Calculated properties

r2SCAN + SOC predicts that rhombohedral K2BaP2O7 in R32 has a valence spin splitting of 3 meV and a conduction spin splitting of 0.00 meV.